First-principles data

Formula & Case & Method & Remark & Result \\
\hline
clean W(110) surface & reaction [C2H5S]* + Hf(NMe2)4 → NMe2* + [C2H5S]Hf(NMe2)3 (Hf(NMe2)4 = tetrakis(dimethylamido)hafnium) at a full inhibitor layer of diethyl sulfide (bound by Et2S → C2H5S* + C2H5*; 2.7 per nm²), less one molecule per cell,, A = 1.48 nm² per cell & r2SCAN+rVV10 & not checked against measurements; from a constrained structure, not a true saddle; the products lie above the transition state & ETS relative to the separated reactants 0.40 eV \\
amorphous Si3N4 with surface densities of 4.3 NH2 and 4.3 NH per nm² & reaction Mo(CO)6 → MoC6O6(NH2)* (in which the surface's Si-N bond parts, with what it took from the surface in brackets) at a full inhibitor layer of acetylacetone (enol) (bound by Hacac + NH2* → C5H7O2* + NH3; 3.4 per nm²), A = 1.16 nm² per cell & rev-vdW-DF2//r2SCAN+rVV10 & not checked against measurements; from a constrained structure, not a true saddle; its edge-sharing tetrahedra may be unusually reactive; one patch of a glass that a learned potential made; the slab has a lower form & ETS relative to the separated reactants 4.03 eV; reaction barrier from the adsorbed state 4.45 eV; TS energy on the inhibited surface relative to that on the uninhibited surface, each at its best site 2.99 eV \\
OH-terminated amorphous SiO2 (4.1 OH nm⁻²) & reaction [C11H19O2]* + Hf(NMe2)4 → NMe2* + [C11H19O2]Hf(NMe2)3 (Hf(NMe2)4 = tetrakis(dimethylamido)hafnium) at a full inhibitor layer of 2,2,6,6-tetramethyl-3,5-heptanedione (enol) (bound by Hthd + OH* → C11H19O2* + H2O; 1.4 per nm²), A = 1.45 nm² per cell & optB88-vdW//r2SCAN+rVV10 & not checked against measurements; a higher saddle may lie on the way; one patch of a glass that a learned potential made; the reference layer relaxed to a lower form; the slab has a lower form & ETS relative to the separated reactants 2.07 eV; reaction barrier from the adsorbed state 3.23 eV \\
clean Ru(0001) surface & reaction [C4H9S]* + Hf(NO3)4 → NO3* + [C4H9S]Hf(NO3)3 at a full inhibitor layer of butanethiol (bound by BuSH → C4H9S* + ½ H2; 5.7 per nm²), less one molecule per cell,, A = 1.57 nm² per cell & optB88-vdW//r2SCAN+rVV10 & not checked against measurements; from a constrained structure, not a true saddle; the top may be a constrained point on the way into the layer & ETS relative to the separated reactants -0.33 eV \\
OH-terminated amorphous Al2O3 (7.2 OH nm⁻²) & reaction O-H* + AlMe3 → O-AlMe2* + CH4 (AlMe3 = trimethylaluminium) at a full inhibitor layer of (dimethylamino)trimethylsilane (bound by SiMe3(NMe2) + H* → SiC3H9* + C2H7N; 2.7 per nm²), A = 1.11 nm² per cell & optB88-vdW//r2SCAN+rVV10 & not checked against measurements; one patch of a glass that a learned potential made; the slab has a lower form & ETS relative to the separated reactants -0.37 eV; reaction barrier from the adsorbed state 0.53 eV; TS energy on the inhibited surface relative to that on the uninhibited surface, each at its best site 1.11 eV; energy change of reaction from isolated reactants to adsorbed products -2.49 eV; net reaction energy with reactants and products at infinite separation -2.27 eV \\
pristine TiN(100) & reaction Ru(EtCp)2 → C14H17Ru* + H* (by C-H scission, on the surface's metal atoms; Ru(EtCp)2 = bis(ethylcyclopentadienyl)ruthenium) at a full inhibitor layer of acetic acid (bound by AcOH → C2H3O2* + ½ H2; 5.6 per nm²), A = 1.78 nm² per cell & r2SCAN+rVV10 & not checked against measurements; from a constrained structure, not a true saddle & ETS relative to the separated reactants 2.70 eV; reaction barrier from the adsorbed state 3.32 eV; TS energy on the inhibited surface relative to that on the uninhibited surface, each at its best site 2.38 eV \\
OH-terminated amorphous HfO2 (6.7 OH nm⁻²) & reaction O-H* + HfCp2Cl2 → O-Hf(C5H5)2Cl* + HCl (HfCp2Cl2 = dichlorobis(cyclopentadienyl)hafnium) at a full inhibitor layer of butanethiol (bound by BuSH + OH* → C4H9S* + H2O; 3.3 per nm²), less one molecule per cell,, A = 1.19 nm² per cell & r2SCAN+rVV10 & not checked against measurements; from a constrained structure, not a true saddle; one patch of a glass that a learned potential made & ETS relative to the separated reactants -0.75 eV; reaction barrier from the adsorbed state 0.08 eV; TS energy on the inhibited surface relative to that on the uninhibited surface, each at its best site -0.20 eV \\